Simulation summary

Formula  Space group  Case  Method  Result
CoNi2  I4/mmm  -1% biaxial strain in the (001) plane  optB88-vdW  density of states within about 0.2 eV of the Fermi level 1.014 states/eV per atom; mean Fermi velocity 3.335 10⁵ m/s; spin polarisation near the Fermi level -70.18 %; largest spin moment on one atom 1.688 μB; energy relative to the unstrained cell 2.007 meV/atom; mean in-plane stress, positive in tension -3.048 GPa
Mo2NbTa  P4/mmm, tetragonal  -  HSE  density of states within about 0.2 eV of the Fermi level 0.603 states/eV per atom; mean Fermi velocity 7.019 10⁵ m/s